formula	space group	method	magnetic moment per atom [μB/atom]
Co2 Ga3 Sr1	Cmcm, #63	DFT (r2SCAN)	0.00